{"compound": "Nb2Rb3S11", "space_group": "C2/c, monoclinic", "method": "PET-OMAD-S (machine-learned potential)", "heat of formation [eV atom⁻¹]": -0.89}
{"compound": "HfAg2TeO6", "space_group": "Fm-3m, cubic", "method": "LDA", "calculated VBM–CBM gap [eV]": 1.42}
{"compound": "ordered Mg0.5Cd0.5", "space_group": "R-3m, rhombohedral", "method": "MACE-MPA-0 (machine-learned potential)", "Hill-averaged shear modulus GH [GPa]": 10.81, "Young's modulus (Voigt–Reuss–Hill average) [GPa]": 29.42, "total energy with respect to the Pmma structure [meV/atom]": 41.24, "Poisson's ratio (Hill)": 0.361, "longitudinal sound velocity vl (polycrystalline) [km s⁻¹]": 3.148, "transverse sound velocity vt of the polycrystalline aggregate [km s⁻¹]": 1.467}
{"compound": "IrFe5", "space_group": "Cmmm, orthorhombic", "method": "N12", "total magnetic moment per atom [Bohr magnetons per atom]": 2.15}